Formula	Space group	Functional	Result
monoclinic SnCuYTe$_3$	P2$_1$/m, monoclinic	r2SCAN+rVV10	average atomic basin volume of yttrium from Bader analysis 16.2 Å^3; average atomic basin volume of copper from Bader analysis 15.1 Å^3; average atomic basin volume of tin from Bader analysis 25.2 Å^3; average atomic basin volume of tellurium from Bader analysis 39.5 Å^3
orthorhombic Ni$_{10}$ScCa	Pmmm, orthorhombic	DFT-r2SCAN	average atomic basin volume of calcium from Bader analysis 12.1 Å^3; average atomic basin volume of scandium from Bader analysis 10.7 Å^3; average atomic basin volume of nickel from Bader analysis 13.2 Å^3
tetragonal GaPd$_4$Sr$_2$Si$_3$	P$\bar{4}$m2, tetragonal	DFT-r2SCAN	average atomic basin volume of strontium from Bader analysis 17.4 Å^3; average atomic basin volume of palladium from Bader analysis 21.6 Å^3; average atomic basin volume of gallium from Bader analysis 15.9 Å^3; average atomic basin volume of silicon from Bader analysis 17.0 Å^3
triclinic C$_{12}$H$_{14}$Cl$_2$N$_2$OSZn	P$\bar{1}$, triclinic	r2SCAN+rVV10	average atomic basin volume of nitrogen from Bader analysis 12.8 Å^3; average atomic basin volume of hydrogen from Bader analysis 6.2 Å^3; average atomic basin volume of zinc from Bader analysis 10.9 Å^3; average atomic basin volume of carbon from Bader analysis 10.3 Å^3; average atomic basin volume of oxygen from Bader analysis 15.3 Å^3; average atomic basin volume of sulfur from Bader analysis 16.0 Å^3